At the PBEsol level, a (10-10) film of LaScPd2Ga2 (about 12 Å thick, with Zn for the outermost Ga) shows an E_vac − EF of 4.23 eV.